DFT results

crystal & symmetry & method & remark & enthalpy of mixing ΔH_mix from the Cmmm end members RbSc2F7 and RbGa2F7 [meV per atom] \\
\hline
RbScGaF7 & Amm2 & AM05 & doubtful: it includes the strain energy of another functional's geometry & 8.195 \\